## ordered Ge₀.₂Si₀.₈ in R3m, ε = +3% along [0001], all other strain components zero
GFN1-xTB (tight binding) results
hole mass (harmonic mean over directions): 0.276 m_e
energy relative to the unstrained cell: 9.188 meV/atom
uniaxial stress, positive in tension: 4.228 GPa

## ordered Mg₀.₅Zn₀.₅HfO₃ in R3
DFT (PBEsol) results
theoretical band gap: 4.39 eV